Calculated properties

We ran HSE06 ΔSCF on r2SCAN geometries on an O atom (of a hydroxyl; neighbours Zn at 1.98 Å (which has 4 O), In at 2.17 Å (6 O), Zn at 2.19 Å (5 O); H at 1.013 Å; 1.01 Å from the defect) at interstitial H (charge +1; as a hydroxyl; nearest metals Zn at 2.4 Å, Zn at 2.5 Å, In at 2.5 Å, Ga at 2.7 Å and In at 2.7 Å) in amorphous InGaZnO_x (In/Ga/Zn molar ratio 2/1/3) (remark: a learned potential made the glass; includes a lasting rearrangement of the glass; without the cell's charged background, about 0.2 eV higher per unit of positive charge) and found that its core-electron binding energy shift ΔCEBE of O 1s from the O mean in the defect-free film is 0.74 eV.
When the reaction Ga* + TMEDA(g) → Ga(TMEDA)* (TMEDA = tetramethylethylenediamine) at a top Ga atom (originally bonded to 6 F) on GaF3(01-12) at its sixfold site (2.01 nm² cell) is calculated with HSE06-D3(BJ)//r2SCAN+rVV10 (remark: not checked against measurements), the reaction energy of the ligand's uptake is -2.90 eV.
We ran r2SCAN+rVV10 on the reaction H2O → OH* + H* (dissociative adsorption) on bare wurtzite ZnO(10-10) (calculated in a cell of 1.34 square nanometers) and found that its TS bond length of the new H-O bond is 1.25 Å, its TS bond length of the new O-Zn bond is 1.98 Å, its saddle-point distance R(H···O) of the bond broken in the reaction is 1.20 Å and its lower bound on the imaginary barrier frequency ω‡ is 774 cm-1.
We ran RPBE//rev-vdW-DF2 on Mo–acac bond cleavage in Mo(acac)2 adsorbed on Mo(111) yielding surface-bound Mo(acac) and acac fragments (acac: acetylacetonate) (remark: an earlier saddle may be higher) and found that its E_a from the adsorbed reactant is 0.37 eV.